Simulation summary

zinc-blende-type AlN alloyed with Mg and W at cation fractions of 25% and 8.33%, respectively, fully relaxed, single Al32Mg12W4N48 SQS | DFT-LDA (remark: not checked against measurements) | ΔE vs. wurtzite (B4) 0.1 meV per formula unit
rocksalt Al0.75Sc0.25N co-doped with 8.33% Si on the cation sublattice and 8.33% C on the anion sublattice, fully relaxed, single Al32Sc12Si4C4N44 SQS | GGA-PBEsol (remark: the same calculation in r2SCAN+rVV10 missed its lab check) | ΔE vs. wurtzite (B4) 167.6 meV per formula unit
Mg-doped zinc-blende ZnS (41.7% of cations replaced), fully relaxed, single Zn28Mg20S48 SQS | DFT-LDA (remark: not checked against measurements) | ΔE vs. wurtzite (B4) 0.8 meV per formula unit
Ca-Sn co-doped h-BN-like AlN (8.33% Ca, 8.33% Sn of cation sites), constrained to be planar, fully relaxed, single Al40Ca4Sn4N48 SQS | DFT-LDA (remark: not checked against measurements) | ΔE vs. wurtzite (B4) 200.9 meV per formula unit
Zn-doped zinc-blende BeO (41.7% of cations replaced), fully relaxed, single Be28Zn20O48 SQS | r²SCAN (remark: not checked against measurements) | ΔE vs. wurtzite (B4) -13.4 meV per formula unit
Li-Ti co-doped h-BN-like GaN (2.08% Li, 4.17% Ti of cation sites), constrained to be planar, fully relaxed, single Ga45Ti2LiN48 SQS | GGA-PBEsol (remark: not checked against measurements) | ΔE vs. wurtzite (B4) 397.4 meV per formula unit
Ca-Ti co-doped h-BN-like Al0.67Sc0.33N (2.08% Ca, 2.08% Ti of cation sites), constrained to be planar, fully relaxed, single Al30Sc16TiCaN48 SQS | r²SCAN+rVV10 (remark: not checked against measurements) | ΔE vs. wurtzite (B4) 66.1 meV per formula unit
sphalerite-type Zn0.67Mg0.33O with 4.17% Li occupancy of the cation sites and a compensating vacancy fraction of 2.08% on the O sites, fully relaxed, single Zn30Mg16Li2O47 SQS | GGA-PBEsol (remark: not checked against measurements) | ΔE vs. wurtzite (B4) 29.3 meV per formula unit
Cr-substituted GaN in the layered hexagonal phase, kept flat, with Cr at 25% cation-site occupancy, fully relaxed, single Ga36Cr12N48 SQS | HSE06 on r²SCAN+rVV10 geometries (remark: not checked against measurements; a structure has almost no gap, so the k-mesh may be too coarse; an electronic state is unsure) | ΔE vs. wurtzite (B4) 245.8 meV per formula unit
Li-Hf co-doped h-BN-like AlN (2.08% Li, 4.17% Hf of cation sites), constrained to be planar, fully relaxed, single Al45Hf2LiN48 SQS | r²SCAN+rVV10 (remark: not checked against measurements) | ΔE vs. wurtzite (B4) 175.8 meV per formula unit
Ca-substituted ZnO in the layered hexagonal phase, kept flat, with Ca at 41.7% cation-site occupancy, fully relaxed, single Zn28Ca20O48 SQS | r²SCAN+rVV10 (remark: not checked against measurements) | ΔE vs. wurtzite (B4) 26.5 meV per formula unit
nonpolar layered hexagonal Al0.75Sc0.25N with its layers held flat and beryllium substituting for 8.33% of the cations and oxygen for 8.33% of the anions, fully relaxed, single Al32Sc12Be4N44O4 SQS | r²SCAN+rVV10 (remark: not checked against measurements) | ΔE vs. wurtzite (B4) 117.2 meV per formula unit
cubic rocksalt (B1) ZnO with 33.3% manganese substitution on the cation sublattice, fully relaxed, single Zn32Mn16O48 SQS | HSE06 on r²SCAN+rVV10 geometries (remark: the same calculation in r2SCAN+rVV10 missed its lab check; an electronic state is unsure; a structure has almost no gap, so the k-mesh may be too coarse) | ΔE vs. wurtzite (B4) 178.1 meV per formula unit
vacancy-compensated layered hexagonal Zn0.67Mg0.33O (buckling fixed at zero, 8.33 cation% Na, 4.17% of O sites vacant), fully relaxed, single Zn28Mg16Na4O46 SQS | r²SCAN (remark: not checked against measurements) | ΔE vs. wurtzite (B4) 45.2 meV per formula unit
planar-constrained layered-hexagonal AlN:P (P on 8.33% of anion sites), relaxed lattice, Al48P4N44 simulation cell | r²SCAN+rVV10 (remark: not checked against measurements) | ΔE vs. wurtzite (B4) 357.1 meV per formula unit
Ge-doped rocksalt Zn0.67Mg0.33O with Ge on 4.17% of cation sites and charge-compensating cation vacancies on 4.17%, fully relaxed, single Zn28Mg16Ge2O48 SQS | r²SCAN (remark: the same calculation in r2SCAN+rVV10 missed its lab check) | ΔE vs. wurtzite (B4) 4.2 meV per formula unit
layered hexagonal (held flat) ZnO with Sc on 12.5% of the cation sites and compensating vacancies on 6.25% of the cation sites, stress-free, one quasi-random Zn39Sc6O48 cell | r²SCAN (remark: not checked against measurements) | ΔE vs. wurtzite (B4) 47.7 meV per formula unit
cubic zinc-blende Zn0.67Mg0.33O with Zr substituted on 4.17% of the cation sites and 4.17% of the cation sites left vacant for charge compensation, fully relaxed, single Zn28Mg16Zr2O48 SQS | DFT-LDA (remark: not checked against measurements) | ΔE vs. wurtzite (B4) 32.5 meV per formula unit
layered hexagonal (held flat) ZnS, stress-free | r²SCAN+rVV10 (remark: not checked against measurements) | ΔE vs. wurtzite (B4) 349.7 meV per formula unit
planar-constrained layered-hexagonal GaN:P (P on 2.08% of anion sites), relaxed lattice, Ga48PN47 simulation cell | DFT-LDA (remark: not checked against measurements) | ΔE vs. wurtzite (B4) 489.2 meV per formula unit
Li-Ti co-doped h-BN-like GaN (12.5% Li, 25% Ti of cation sites), constrained to be planar, fully relaxed, single Ga30Ti12Li6N48 SQS | HSE06 on r²SCAN+rVV10 geometries (remark: not checked against measurements) | ΔE vs. wurtzite (B4) 180.3 meV per formula unit
zinc-blende-type AlN alloyed with Sr and Si at cation fractions of 8.33% and 8.33%, respectively, fully relaxed, single Al40Sr4Si4N48 SQS | GGA-PBEsol (remark: not checked against measurements) | ΔE vs. wurtzite (B4) 25.7 meV per formula unit
zinc blende Al0.75Sc0.25N with As on 8.33% of the anion sites, stress-free, one quasi-random Al36Sc12N44As4 cell | r²SCAN+rVV10 (remark: not checked against measurements) | ΔE vs. wurtzite (B4) 112.0 meV per formula unit
ZnO, layered hexagonal, buckling suppressed by constraint, Y dopant on 8.33% and compensating V_cation on 4.17% of cation sites, fully relaxed, single Zn42Y4O48 SQS | DFT-LDA (remark: not checked against measurements) | ΔE vs. wurtzite (B4) 119.1 meV per formula unit
B1-phase AlN with Be occupying 4.17% and Ge occupying 4.17% of cation sites, fully relaxed, single Al44Be2Ge2N48 SQS | r²SCAN+rVV10 (remark: this method missed its lab check) | ΔE vs. wurtzite (B4) 359.0 meV per formula unit
nonpolar layered hexagonal Al0.67Sc0.33N with its layers held flat and silicon substituting for 2.08% of the cations and carbon for 2.08% of the anions, fully relaxed, single Al31Sc16SiCN47 SQS | GGA-PBEsol (remark: not checked against measurements) | ΔE vs. wurtzite (B4) 55.0 meV per formula unit
Cd-substituted ZnS in the layered hexagonal phase, kept flat, with Cd at 16.7% cation-site occupancy, fully relaxed, single Zn40Cd8S48 SQS | HSE06 on r²SCAN+rVV10 geometries (remark: not checked against measurements) | ΔE vs. wurtzite (B4) 312.4 meV per formula unit
rock salt Zn0.67Mg0.33O with Se on 2.08% of the anion sites, fully relaxed, single Zn32Mg16O47Se SQS | DFT-LDA (remark: the same calculation in r2SCAN+rVV10 missed its lab check) | ΔE vs. wurtzite (B4) 84.6 meV per formula unit
rock salt AlN with Ga on 16.7% of the cation sites and Y on 16.7% of the cation sites, stress-free, one quasi-random Al32Ga8Y8N48 cell | r²SCAN (remark: the same calculation in r2SCAN+rVV10 missed its lab check) | ΔE vs. wurtzite (B4) 437.7 meV per formula unit